Computed values

* La4RhPtTe2 [P2/m], neutral La vacancy (next to 2 Pt, 1 Rh and 3 Te), 32-atom cell, from the pure elements: r2SCAN+SOC (remark: doubtful: it includes the strain energy of another functional's geometry) E_f 3.76 eV
* Zn2In3AlO8 [R-3m], neutral native O interstitial, 28-atom supercell, referenced to the pure elements: HSE06 E_f 1.89 eV
* CuPN2 [I-42d], Pt on the P site, 6.25% Pt doping: HSE06 theoretical maximum gap around the Fermi energy 1.797 eV, theoretical E_LUMO − E_HOMO 0.910 eV, total magnetization of the cell 1 μ_B, maximum spin magnetic moment on a single atom 0.251 μ_B
* MgCd3Zn2Te2Se4 [Cm]: r2SCAN me* 0.12 m_0
* Sc3O [P63/mcm], neutral vacant O site, O-rich limit, 24-atom supercell: r2SCAN E_f 6.49 eV
* MnFe6PtNi8 [I4mm]: SevenNet-0 (machine-learned potential) heat of formation -0.03 eV per atom
* (11-20)-oriented CaNiO3 surface [R-3c], 5.3 Å thin film: HSE06 VBM depth below vacuum 7.04 eV
* K2TeS3 (potassium trithiotellurite) [P21/c], Nb on the Te site, site fraction 1/4: r2SCAN (remark: doubtful: the moment doesn't fit the electron count, so bands are partly filled on this k-mesh) total magnetization of the cell 0.502 μ_B, maximum spin magnetic moment on a single atom 0.166 μ_B
* (11-20)-oriented SrSbAsO6 surface [P312], 10.2 Å thin film: HSEsol conduction band minimum below the vacuum level 4.19 eV
* MnGa6 [Cmcm], Zn on the Ga site (site 2 of 3), site fraction 1/24: HSE06 density of states within about 0.4 eV of the Fermi energy 0.203 states/eV per atom
* Sb2SSe2 [R3m], free-standing 2D crystal, number of layers: 2: HSE06+D3 (remark: doubtful) conduction band minimum below the vacuum level 5.40 eV
* Zr2Ir3PtSi4 [P-4m2], neutral Ir-on-Zr antisite, 40-atom cell, from the pure elements: vdW-DF2 (remark: doubtful: it includes the strain energy of another functional's geometry) E_f 2.65 eV
* Mg8YAg4 [C2/m], neutral antisite Mg on the Ag sublattice, 26-atom supercell, referenced to the pure elements: OFR2 (remark: doubtful: it includes the strain energy of another functional's geometry) E_f 0.33 eV
* IrIn2 [Fm-3m], neutral In interstitial, 24-atom cell: optB88-vdW density of states within about 0.4 eV of the Fermi energy 0.419 states/eV per atom
* (0 1 0)-oriented CdHg4SeTe4 surface [Imm2], 9.1 Å thin film: HISS (remark: doubtful: it includes the strain energy of another functional's geometry) surface energy σ 0.18 J/m²
* MgIn3Sn2 [Cmmm]: PBEsol heat of formation -0.04 eV per atom